Compound; Symmetry; observed; Functional; Result
Li(H2SeO3)(HSeO3); Pc; -; optB86b-vdW; "cell length a 5.447 angstrom; cell length b 7.874 angstrom; length of lattice vector c 7.084 angstrom; β 122.20 deg"
cubic perovskite calcium titanium oxide; -; a = 3.81 Å (E2_1 (perovskite type)); PBE+D3; cell length a 3.856 angstrom